[LC-ωPBE-D3(BJ)/SMD//B3LYP-D4 with no outer waters] the aqueous equilibrium [Ce(H2O)9]⁴⁺ + HO2⁻ ⇌ [Ce(HO2)(H2O)7]³⁺ + 2 H2O, ligand, in any protonation state: peroxide (remark: the same calculation in ωB97M-V/SMD missed its lab check; the method's mean absolute error on like measurements is 8.8 log units): log K for binding at 25 °C = 33.8
[PBE0-D3(BJ)/SMD//B3LYP-D4 with 12 explicit outer waters] the aqueous equilibrium [Ni(H2O)6]²⁺ + C2H7NO ⇌ [Ni(C2H7NO)(H2O)4]²⁺ + 2 H2O, ligand, in any protonation state: ethanolamine (remark: the same calculation in ωB97M-V/SMD missed its lab check; the method's mean absolute error on like measurements is 2.2 log units): log K for binding at 25 °C = 7.8
[r²SCAN-D4/SMD//B3LYP-D4 with no outer waters] replacement of H2O in [SnF4(H2O)2] by F⁻ to form [SnF5(H2O)]⁻ in aqueous solution (remark: the same calculation in ωB97M-V/SMD missed its lab check; the method's mean absolute error on like measurements is 8.8 log units): log K for binding at 25 °C = 21.8
[PBE0-D3(BJ)/SMD//B3LYP-D4 with no outer waters] [Y(H2O)8]³⁺(aq) + H3SiO4⁻(aq) ⇌ [Y(H3SiO4)(H2O)7]²⁺(aq) + H2O, ligand, in any protonation state: silicate (remark: the same calculation in ωB97M-V/SMD missed its lab check; the method's mean absolute error on like measurements is 8.8 log units): log K for binding at 25 °C = 12.7
[ωB97M-V/SMD//B3LYP-D4 with 12 explicit outer waters] binding of the C3H6NO2⁻ anion to [Co(H2O)6]²⁺ yielding [Co(C3H6NO2)(H2O)4]⁺ + 2 H2O in water, ligand, in any protonation state: L-alaninate (remark: this method missed its lab check; the method's mean absolute error on like measurements is 1.8 log units): log K for binding at 25 °C = 7.9, standard reaction free energy ΔG° at 25 °C = -45.3 kJ/mol
[r²SCAN-D4/SMD//B3LYP-D4 with 12 explicit outer waters] complexation equilibrium [Zn(H2O)6]²⁺ + HO2⁻ ⇌ [Zn(HO2)(H2O)5]⁺ + H2O in water, ligand, in any protonation state: peroxide (remark: the same calculation in ωB97M-V/SMD missed its lab check; the method's mean absolute error on like measurements is 1.9 log units): log K for binding at 25 °C = 4.0
[r²SCAN-D4/SMD//B3LYP-D4 with no outer waters] complexation equilibrium [BiF4(H2O)]⁻(aq) + F⁻(aq) ⇌ [BiF5]²⁻(aq) + H2O (remark: the same calculation in ωB97M-V/SMD missed its lab check; the method's mean absolute error on like measurements is 8.8 log units): log K for binding at 25 °C = 9.6
[DLPNO-CCSD(T)/CBS//B3LYP-D4 plus ωB97M-V/SMD solvation with no outer waters] ligand substitution reaction [Bi(NH3)(H2O)7]³⁺ + NH3 → [Bi(NH3)2(H2O)6]³⁺ + H2O in water (remark: the same calculation in ωB97M-V/SMD missed its lab check; the method's mean absolute error on like measurements is 9.5 log units): log K for binding at 25 °C = 4.9
[r²SCAN-D4/SMD//B3LYP-D4 with 12 explicit outer waters] complexation reaction [Ag(H2O)4]⁺ + I⁻ → [AgI(H2O)] + 3 H2O in water (remark: the same calculation in ωB97M-V/SMD missed its lab check; the method's mean absolute error on like measurements is 1.9 log units): log K for binding at 25 °C = 5.2
[ωB97M-V/C-PCM//B3LYP-D4 with no outer waters] [Al(H2O)6]³⁺(aq) + NO3⁻(aq) ⇌ [Al(NO3)(H2O)5]²⁺(aq) + H2O, ligand, in any protonation state: nitrate (remark: the same calculation in ωB97M-V/SMD missed its lab check): log K for binding at 25 °C = 6.8
[PBE0-D3(BJ)/SMD//B3LYP-D4 with 12 explicit outer waters] binding of the C5H10NO2S⁻ anion to [Co(H2O)6]²⁺ yielding [Co(C5H10NO2S)(H2O)3]⁺ + 3 H2O in water, ligand, in any protonation state: L-methioninate (remark: the same calculation in ωB97M-V/SMD missed its lab check; the method's mean absolute error on like measurements is 2.2 log units): log K for binding at 25 °C = 12.2
[LC-ωPBE-D3(BJ)/SMD//B3LYP-D4 with no outer waters] binding of the C5H7O2⁻ anion to [Mg(H2O)6]²⁺ yielding [Mg(C5H7O2)(H2O)4]⁺ + 2 H2O in water, ligand, in any protonation state: acetylacetonate (remark: the same calculation in ωB97M-V/SMD missed its lab check; the method's mean absolute error on like measurements is 8.8 log units): log K for binding at 25 °C = 12.9
[ωB97M-V/SMD//B3LYP-D4 with no outer waters] the aqueous equilibrium [Ni(H2O)6]²⁺ + H2NSO3⁻ ⇌ [Ni(H2NSO3)(H2O)5]⁺ + H2O, ligand, in any protonation state: sulfamate (remark: this method missed its lab check; the method's mean absolute error on like measurements is 8.1 log units; a structure keeps a stray imaginary mode): log K for binding at 25 °C = 3.7, standard reaction free energy ΔG° at 25 °C = -20.8 kJ/mol
[LC-ωPBE-D3(BJ)/SMD//B3LYP-D4 with no outer waters] the aqueous equilibrium [Zn(NH3)4]²⁺ + NH3 ⇌ [Zn(NH3)5]²⁺ (remark: the same calculation in ωB97M-V/SMD missed its lab check; the method's mean absolute error on like measurements is 8.8 log units): log K for binding at 25 °C = -1.9
[ωB97M-V/C-PCM//B3LYP-D4 with no outer waters] complexation equilibrium [TiCl(H2O)5]²⁺ + Cl⁻ ⇌ [TiCl2(H2O)4]⁺ + H2O in water (remark: the same calculation in ωB97M-V/SMD missed its lab check): log K for binding at 25 °C = 7.8
[ωB97M-V/SMD//B3LYP-D4 with no outer waters] [Fe(H2O)6]³⁺(aq) + HS⁻(aq) ⇌ [Fe(HS)(H2O)5]²⁺(aq) + H2O, ligand, in any protonation state: sulfide (remark: this method missed its lab check; the method's mean absolute error on like measurements is 8.1 log units): log K for binding at 25 °C = 21.1, standard reaction free energy ΔG° at 25 °C = -120.5 kJ/mol
[ωB97M-V/SMD//B3LYP-D4 with 12 explicit outer waters plus a DLPNO-CCSD(T) correction found without them] [Ga(H2O)6]³⁺(aq) + HO2⁻(aq) ⇌ [Ga(HO2)(H2O)5]²⁺(aq) + H2O, ligand, in any protonation state: peroxide (remark: the same calculation in ωB97M-V/SMD missed its lab check; the method's mean absolute error on like measurements is 2.3 log units): log K for binding at 25 °C = 10.2
[ωB97M-V/SMD//B3LYP-D4 with 12 explicit outer waters] the aqueous equilibrium [Co(H2O)6]²⁺ + P2O7⁴⁻ ⇌ [Co(P2O7)(H2O)4]²⁻ + 2 H2O, ligand, in any protonation state: pyrophosphate (remark: this method missed its lab check; the method's mean absolute error on like measurements is 1.8 log units): log K for binding at 25 °C = 14.0, standard reaction free energy ΔG° at 25 °C = -80.1 kJ/mol
[ωB97M-V/SMD//B3LYP-D4 with no outer waters] complexation equilibrium [HfF2(H2O)6]²⁺ + F⁻ ⇌ [HfF3(H2O)5]⁺ + H2O in water (remark: this method missed its lab check; the method's mean absolute error on like measurements is 8.1 log units; a structure keeps a stray imaginary mode): log K for binding at 25 °C = 23.5, standard reaction free energy ΔG° at 25 °C = -134.0 kJ/mol
[ωB97M-V/C-PCM//B3LYP-D4 with no outer waters] ligand substitution [Ru(H2O)6]²⁺ + SO4²⁻ ⇄ [Ru(SO4)(H2O)5]⁰ + H2O in aqueous medium, ligand, in any protonation state: sulfate (remark: the same calculation in ωB97M-V/SMD missed its lab check; a structure keeps a stray imaginary mode): log K for binding at 25 °C = 17.7
[ωB97M-V/SMD//B3LYP-D4 with 12 explicit outer waters] the aqueous equilibrium [Sc(H2O)7]³⁺ + C2H6O7P2²⁻ ⇌ [Sc(C2H6O7P2)(H2O)5]⁺ + 2 H2O, ligand, in any protonation state: 1-hydroxyethane-1,1-diphosphonate (remark: this method missed its lab check; the method's mean absolute error on like measurements is 1.8 log units): log K for binding at 25 °C = 9.4, standard reaction free energy ΔG° at 25 °C = -53.7 kJ/mol
[PBE0-D3(BJ)/SMD//B3LYP-D4 with 12 explicit outer waters] [In(H2O)6]³⁺(aq) + CHN4⁻(aq) ⇌ [In(CHN4)(H2O)5]²⁺(aq) + H2O, ligand, in any protonation state: tetrazolate (remark: the same calculation in ωB97M-V/SMD missed its lab check; the method's mean absolute error on like measurements is 2.2 log units): log K for binding at 25 °C = 4.4
[PBE0-D3(BJ)/SMD//B3LYP-D4 with 12 explicit outer waters] aqueous F⁻ association ([BiF3(H2O)4] + F⁻ = [BiF4(H2O)]⁻ + 3 H2O) (remark: the same calculation in ωB97M-V/SMD missed its lab check; the method's mean absolute error on like measurements is 2.2 log units): log K for binding at 25 °C = 1.1
[ωB97M-V/SMD//B3LYP-D4 with no outer waters] the aqueous equilibrium [Ce(SO4)(H2O)7]⁺ + SO4²⁻ ⇌ [Ce(SO4)2(H2O)6]⁻ + H2O, ligand, in any protonation state: sulfate (remark: this method missed its lab check; the method's mean absolute error on like measurements is 8.1 log units): log K for binding at 25 °C = 9.0, standard reaction free energy ΔG° at 25 °C = -51.5 kJ/mol
[ωB97M-V/C-PCM//B3LYP-D4 with no outer waters] substitution of C3H4N2 for H2O in aqueous [Cu(H2O)6]²⁺ to form [Cu(C3H4N2)(H2O)5]²⁺, ligand, in any protonation state: pyrazole (remark: the same calculation in ωB97M-V/SMD missed its lab check): log K for binding at 25 °C = 5.8
[PBE0-D3(BJ)/SMD//B3LYP-D4 with 12 explicit outer waters] replacement of H2O in [CoCl2(H2O)4] by Cl⁻ to form [CoCl3(H2O)3]⁻ in aqueous solution (remark: the same calculation in ωB97M-V/SMD missed its lab check; the method's mean absolute error on like measurements is 2.2 log units): log K for binding at 25 °C = -3.6
[ωB97M-V/C-PCM//B3LYP-D4 with no outer waters] the aqueous equilibrium [Fe(H2O)6]²⁺ + NH3 ⇌ [Fe(NH3)(H2O)5]²⁺ + H2O (remark: the same calculation in ωB97M-V/SMD missed its lab check): log K for binding at 25 °C = 4.9
[PBE0-D3(BJ)/SMD//B3LYP-D4 with no outer waters] binding of the CH3S⁻ anion to [Zn(H2O)6]²⁺ yielding [Zn(CH3S)(H2O)4]⁺ + 2 H2O in water, ligand, in any protonation state: methanethiolate (remark: the same calculation in ωB97M-V/SMD missed its lab check; the method's mean absolute error on like measurements is 8.8 log units): log K for binding at 25 °C = 17.2
[PBE0-D3(BJ)/SMD//B3LYP-D4 with 12 explicit outer waters] the aqueous equilibrium [Al(C2H3O2)2(H2O)4]⁺ + C2H3O2⁻ ⇌ [Al(C2H3O2)3(H2O)3] + H2O, ligand, in any protonation state: acetate (remark: the same calculation in ωB97M-V/SMD missed its lab check; the method's mean absolute error on like measurements is 2.2 log units): log K for binding at 25 °C = 1.1
[r²SCAN-D4/SMD//B3LYP-D4 with 12 explicit outer waters] binding of the C2H4NO2⁻ anion to [In(C2H4NO2)(H2O)4]²⁺ yielding [In(C2H4NO2)2(H2O)2]⁺ + 2 H2O in water, ligand, in any protonation state: glycinate (remark: the same calculation in ωB97M-V/SMD missed its lab check; the method's mean absolute error on like measurements is 1.9 log units): log K for binding at 25 °C = 7.1
[PBE0-D3(BJ)/SMD//B3LYP-D4 with no outer waters] [Al(H2O)6]³⁺(aq) + C2F3O2⁻(aq) ⇌ [Al(C2F3O2)(H2O)5]²⁺(aq) + H2O, ligand, in any protonation state: trifluoroacetate (remark: the same calculation in ωB97M-V/SMD missed its lab check; the method's mean absolute error on like measurements is 8.8 log units): log K for binding at 25 °C = 6.8
[PBE0-D3(BJ)/SMD//B3LYP-D4 with 12 explicit outer waters] the aqueous equilibrium [CuF3(H2O)3]⁻ + F⁻ ⇌ [CuF4(H2O)]²⁻ + 2 H2O (remark: the same calculation in ωB97M-V/SMD missed its lab check; the method's mean absolute error on like measurements is 2.2 log units): log K for binding at 25 °C = -1.0